{"compound": "(110) twin GB in NiSi (MnP prototype)", "method": "DFT-r2SCAN", "shortest Ni–Ni interatomic distance [Å]": 2.60, "shortest Ni–Si interatomic distance [Å]": 2.25, "shortest Si–Si interatomic distance [Å]": 2.50}
{"compound": "the Σ3 (11-1)/(-1-15)[1-10] asymmetric tilt grain boundary in fluorite NiSi2", "method": "DFT-r2SCAN", "shortest Ni–Ni interatomic distance [Å]": 2.51, "shortest Ni–Si interatomic distance [Å]": 2.23, "shortest Si–Si interatomic distance [Å]": 2.36}